1. FeCo6Ga5 (Cmmm, orthorhombic), (010) face, 18.1 Å film: HSE06 calculated band gap 0.00 eV
2. In5AlAs3Sb3 (Amm2, orthorhombic): LDA (remark: doubtful: it includes the strain energy of another functional's geometry) energy of formation -0.01 eV/atom
3. CsAuCdSe2 (C2/m, monoclinic), neutral Cd vacancy, 30-atom cell: r²SCAN mean outward shift of the defect site's first shell of neighbours 0.012 Å, largest shift of a host atom 0.298 Å
4. Y2Rh3Cu (R-3m), Ni substituting for Cu, 1 in 4: optPBE-vdW (remark: doubtful: it includes the strain energy of another functional's geometry) substitution energy -0.30 eV
5. K2ThAu2Te4 (C2/m, monoclinic): PET-OMat-S (machine-learned potential) (remark: without LO-TO splitting) top optical phonon 144 cm-1
6. Cr3MoC2 (Fmm2): SevenNet-l3i5 (machine-learned potential) shear modulus (Hill average) 108.1 GPa, Young's modulus (Hill average) 288.3 GPa, highest zone-centre vibration of the computed cell 558.6 cm⁻¹, energy of mixing from Cr2C and Mo2C in the I4/mcm structure 75.48 meV/atom, Poisson's ratio (Hill average) 0.333, longitudinal speed of sound in a polycrystal 7.428 km/s
7. Nb2Ni3Si Laves phase, neutral Nb vacancy, 36-atom cell: r²SCAN mean outward shift of the defect site's first shell of neighbours -0.042 Å, largest shift of a host atom 0.270 Å
8. Li4UO5 (I4/m, tetragonal), (110) face, 14.2 Å film: r²SCAN surface energy 0.59 J/m2
9. PtNi3Al6 (P3m1): PBEsol volume 14.1 Å³/atom
10. CaMg3Zn (P21/m, monoclinic), (001) face, 7.8 Å film: HSE06 calculated band gap 0.00 eV
11. TaCo2 (Fd-3m), Re substituting for Ta, 1 in 8: r²SCAN density of states within about 0.4 eV of the Fermi level 1.182 states/eV per atom, spin polarisation near the Fermi level -21.04 %, largest spin moment on one atom 1.418 μB
12. LaZnGa3, (100) film, about 9 Å thick, with Al for the outermost Ga: r²SCAN work function 4.12 eV
13. W2S2SeTe (Cm, monoclinic): PET-OMat-S+D3(BJ) (machine-learned potential) lowest optical phonon at the zone centre (negative if imaginary) 22.60 cm⁻¹
14. CaCuBi (P-62m, hexagonal), (10-10) face, 18.6 Å film: r²SCAN surface energy 0.70 J/m2
15. SrPd6Si4 (P-6m2, hexagonal), neutral Si-on-Pd antisite (11-fold site), 33-atom cell: BEEF-vdW density of states within about 0.4 eV of the Fermi level 0.396 states/eV per atom
16. In2VO5 (Cmcm, orthorhombic), (001) face, 5.1 Å film: r²SCAN+D3(BJ)-ATM density of states within about 0.2 eV of the Fermi level 0.221 states/eV per atom, spin polarisation near the Fermi level 61.22 %, largest spin moment on one atom 0.621 μB
17. BaInP, (100) film, about 8 Å thick (on the ordered crystal's own axes), with Sr for the outermost Ba: PBEsol (remark: doubtful) work function 3.66 eV
18. orthorhombic LaTaO4, In atom occupying a Ta lattice site, 1 in 4: r²SCAN substitution energy 9.33 eV
19. TaNb2W8 (C2/m, monoclinic): r²SCAN mean distance from W to its 8 nearest neighbours 2.765 Å
20. LaPt2Zn2 (I4/mmm, tetragonal): HSEsol+SOC density of states within about 0.4 eV of the Fermi level 0.364 states/eV per atom
21. HfTi2N2 (Immm), (010) surface, 4.1 Å film: PBEsol density of states within about 0.2 eV of the Fermi level 0.767 states/eV per atom
22. SrScAgSeTe2 (Cmcm, orthorhombic), (110) face, 8.1 Å film: LDA ionization energy 5.10 eV
23. Ba4Ag2N (P21/m, monoclinic), (010) face, 7.7 Å film: r²SCAN (remark: doubtful: the cells may differ in a second way, such as a distortion that only some of them made, so their differences needn't come from the stated change) work function 2.27 eV
24. Na5InS4 (P21/m, monoclinic), (100) face, 13.4 Å film: PBEsol electron affinity 2.45 eV
25. YFeF6 (C2/m, monoclinic), sheet, 1 layer: LDA electron affinity 6.94 eV
26. MgCu2SbS4 (I-42m, tetragonal), neutral Sb-on-Mg antisite, 32-atom cell, from the pure elements: r²SCAN defect formation energy 3.83 eV
27. Pt3TiTeSe7 (Cm, monoclinic), sheet, 2 layers: TASK (remark: doubtful) ionization energy 5.52 eV
28. Au3Sn2Bi2 (C2/m, monoclinic), As atom occupying a Bi lattice site, 25% As: r²SCAN+rVV10 density of states within about 0.4 eV of the Fermi level 0.399 states/eV per atom
29. MoNi3 (Pm-3n, cubic), neutral Mo-on-Ni antisite, 32-atom cell, Ni-rich: PBEsol (remark: doubtful) defect formation energy 1.78 eV
30. Hf2Nb3TiC6 (C2/m, monoclinic): r²SCAN lattice constant a 10.59 Å, lattice constant b 3.185 Å, lattice constant c 9.029 Å, density 9.118 g/cm³, mean distance to the nearest neighbour 2.225 Å, β of the conventional cell 115.4 °
31. TaNbW4 (P-3m1, trigonal), Pb atom occupying a Ta lattice site, 1 in 6: PBEsol density of states within about 0.4 eV of the Fermi level 0.506 states/eV per atom
32. shcherbinaite (V2O5), Sb atom occupying a vanadium lattice site, 1 in 8: HISS calculated widest gap near the Fermi level 3.846 eV, calculated gap between filled and empty levels 3.846 eV; vs expt.: undoped V2O5 (Pmmn): band gap 2.23 eV